| formula | symmetry | system | method | remark | result |
|---|---|---|---|---|---|
| MoBiF$_{6}$ | R-3 | antimony-on-bismuth substitution, 1 out of 4 | PBEsol+SOC | - | total spin moment per cell 11.93 μ_B; maximum atom-resolved spin moment 2.503 μ_B; highest atom-resolved orbital moment m$_{L}$ in absolute value 0.112 μ_B |
| Ra2LaOsO6 | Fm-3m | neutral Ra vacancy, 30-atom cell | r2SCAN | not the ground state | total spin moment per cell 7 μ_B; maximum atom-resolved spin moment 1.407 μ_B |
| beta-TaNO | P21/c | In substituting for Ta, 1 in 8 | PBEsol | doubtful: the moment doesn't fit the electron count, so bands are partly filled on this k-mesh | total spin moment per cell 1.767 μ_B; maximum atom-resolved spin moment 0.293 μ_B |
| Mg2PdZn5 | I4/mmm | Mn substituting for Mg, 1 in 8 | r²SCAN+rVV10 | doubtful | total spin moment per cell 3.325 μ_B |
| Zn$_{4}$In$_{4}$PO$_{9}$ | Cm | distant pair | mBEEF | - | total spin moment per cell 2 μ_B; maximum atom-resolved spin moment 0.349 μ_B |
| Ag2ZnSiTe4 | I-4 | I substituting for Te, 1 in 20 | PBEsol | doubtful | total spin moment per cell 0.248 μ_B; maximum atom-resolved spin moment 0.069 μ_B |
| FeZrBr6 | C2/m | Cu substituting for Fe, 1 in 4 | r²SCAN+rVV10 | doubtful: the moment doesn't fit the electron count, so bands are partly filled on this k-mesh | total spin moment per cell 4.449 μ_B; maximum atom-resolved spin moment 3.665 μ_B |
| YScIn$_{2}$N$_{4}$ | P2/m | neutral nitrogen vacancy defect (next to 3 In, 2 Sc and 1 Y), supercell size: 32 atoms | r2SCAN | doubtful | total spin moment per cell 0.333 μ_B; maximum atom-resolved spin moment 0.034 μ_B |
| CdHg5S6 | P1 | neutral Hg vacancy (site 3 of 3), 24-atom cell | r²SCAN+D4 | - | total spin moment per cell 0.000 μ_B; maximum atom-resolved spin moment 0.000 μ_B |
| MgGd$_{3}$O | R-3m | lithium-on-magnesium substitution, 1 out of 6 | HSE06 | doubtful: the result may have an error that comes from the set-up or the analysis | total spin moment per cell 0.846 μ_B |
| kusachiite (Bi$_{2}$CuO$_{4}$) | - | selenium-on-oxygen substitution, 1 out of 16 | N12 | not the ground state; doubtful: the moment doesn't fit the electron count, so bands are partly filled on this k-mesh | total spin moment per cell 3.885 μ_B; maximum atom-resolved spin moment 0.491 μ_B |
| Ba$_{2}$V$_{3}$O$_{9}$ | P2$_{1}$ | strontium-on-barium substitution (10-fold site), 1 out of 4 | r2SCAN | - | total spin moment per cell 2 μ_B; maximum atom-resolved spin moment 0.767 μ_B |
| Mg$_{2}$BiPO$_{6}$ | Cmcm | germanium-on-bismuth substitution, 1 out of 4 | r²SCAN+D3(BJ) | - | total spin moment per cell 1 μ_B; maximum atom-resolved spin moment 0.196 μ_B |
| MgZnO$_{2}$ | P-42$_{1}$m | neutral zinc vacancy defect (site 1 of 2), supercell size: 32 atoms | TASK | - | total spin moment per cell 1.993 μ_B; maximum atom-resolved spin moment 0.440 μ_B |
| Ga$_{2}$Al$_{4}$P$_{3}$As$_{3}$ | P3m1 | mercury-on-aluminum substitution (site 4 of 4), 1 out of 16 | HSE06 | doubtful | total spin moment per cell 0.000 μ_B; maximum atom-resolved spin moment 0.000 μ_B |
| Co | Fm-3m | Zr substituting for Co, 1 in 27 | PBEsol | doubtful | total spin moment per cell 39.33 μ_B |
| In2MnZnF6 | Fm-3m | Cd substituting for Zn, 1 in 4 | BEEF-vdW | - | total spin moment per cell 20 μ_B; maximum atom-resolved spin moment 4.581 μ_B |
| rutile TiO2 | P42/mnm | Rh substituting for Ti, 1 in 16 | r2SCAN | - | total spin moment per cell 1 μ_B; maximum atom-resolved spin moment 0.538 μ_B |
| MgCd2Te3 | P3m1 | Bi substituting for Te (site 3 of 6), 1 in 18 | r²SCAN+D3(BJ)-ATM | doubtful: the moment doesn't fit the electron count, so bands are partly filled on this k-mesh | total spin moment per cell 0.555 μ_B; maximum atom-resolved spin moment 0.142 μ_B |
| Mo$_{2}$V$_{2}$S$_{5}$Se$_{3}$ | Pm | antimony-on-vanadium substitution (next to 1 S and 5 Se), 1 out of 4 | rVV10 | doubtful | total spin moment per cell 0.527 μ_B |
| NiSO$_{4}$ | Cmcm | neutral nickel self-interstitial, supercell size: 36 atoms | M06-2X | not the ground state | total spin moment per cell 12 μ_B; maximum atom-resolved spin moment 1.817 μ_B |
| NbVO5 | Pnma | P substituting for O (site 4 of 4), 1 in 20 | TASK | - | total spin moment per cell 1 μ_B; maximum atom-resolved spin moment 0.399 μ_B |
| elpasolite-type K$_{2}$LiFeF$_{6}$ | Fm-3m | neutral iron vacancy defect, supercell size: 40 atoms | r²SCAN+rVV10 | - | total spin moment per cell 12 μ_B; maximum atom-resolved spin moment 3.373 μ_B |
| CuBC4N4 | P-43m | Co substituting for Cu, 1 in 4 | r2SCAN | - | total spin moment per cell 2 μ_B; maximum atom-resolved spin moment 1.982 μ_B |
| MnS | I-4m2 | In substituting for Mn, 1 in 16 | PBEsol | - | total spin moment per cell 4.006 μ_B; maximum atom-resolved spin moment 3.784 μ_B |
| CdZn$_{2}$S$_{3}$ | Cm | indium-on-cadmium substitution (site 2 of 2), 1 out of 6 | DD-RSH-CAM | doubtful | total spin moment per cell 1 μ_B |
| Na$_{5}$NpO$_{6}$ | C2/m | neutral oxygen vacancy defect (site 2 of 2), supercell size: 36 atoms | r2SCAN | - | total spin moment per cell 2 μ_B; maximum atom-resolved spin moment 1.022 μ_B |
| Co$_{3}$Si | Pm-3m | neutral silicon vacancy defect, supercell size: 32 atoms | HSE06 | doubtful | total spin moment per cell 43.37 μ_B |
| SrAg$_{2}$SnS$_{3}$Se | P1 | vanadium-on-tin substitution, 1 out of 4 | r2SCAN | - | total spin moment per cell 1.074 μ_B; maximum atom-resolved spin moment 1.182 μ_B |
| rock-salt SrO | - | indium-on-strontium substitution, 1 out of 16 | r2SCAN | doubtful | total spin moment per cell 0.999 μ_B; maximum atom-resolved spin moment 0.327 μ_B |
| Pb$_{4}$F$_{7}$I | Cmcm | neutral fluorine vacancy defect (11-fold site), supercell size: 24 atoms | SCAN+rVV10 | - | total spin moment per cell 1 μ_B; maximum atom-resolved spin moment 0.131 μ_B |
| ErH2O2Cl | P21/m | Lu substituting for Er, 1 in 4 | HLE17 | - | total spin moment per cell 9 μ_B; maximum atom-resolved spin moment 2.716 μ_B |